wurtzite gallium nitride (#186), interstitial beryllium paired with indium on the gallium site, most stable geometry for each charge state by HSE06 (remark: not checked against measurements) → trace of the relaxation volume tensor for q = +2, E$_F$ at the VBM 14.1 Å³, relaxation volume in charge state +2 with the Fermi level at the conduction band minimum 26.3 Å³, dΔE_f/dε for (001) in-plane biaxial strain (positive in tension), q = +2, ε$_F$ = 0 at the VBM -266 meV/%, dE_f/dε for uniaxial stress ∥ [100] (ε > 0 in tension, q = +2, E$_F$ = E$_{VBM}$, min. over orientations) -95 meV/%, strain coefficient of the formation energy (tension positive) for uniaxial loading along [100] with free lateral relaxation, most positive over orientations, charge +2, Fermi level at E$_V$ -80 meV/%
4H-silicon carbide, beryllium on the silicon site paired with aluminum on the silicon site, most stable geometry for each charge state by HSE06 (remark: the pair may not be bound; not checked against measurements) → trace of the relaxation volume tensor for q = -2, E$_F$ at the VBM 3.7 Å³, relaxation volume in charge state -2 with the Fermi level at the conduction band minimum 2.9 Å³, dΔE_f/dε for (001) in-plane biaxial strain (positive in tension), q = -2, ε$_F$ = 0 at the VBM -42 meV/%, dE_f/dε for uniaxial stress ∥ [100] (ε > 0 in tension, q = -2, E$_F$ = E$_{VBM}$, min. over orientations) -28 meV/%, strain coefficient of the formation energy (tension positive) for uniaxial loading along [100] with free lateral relaxation, most positive over orientations, charge -2, Fermi level at E$_V$ -11 meV/%